DFT results

[MEAM (force field)] hcp Rh (space group P63/mmc), +2.4% uniaxial strain along [11-20]: ΔE vs. the undeformed cell = 9.563 meV atom⁻¹, uniaxial stress (tension positive) = 8.996 GPa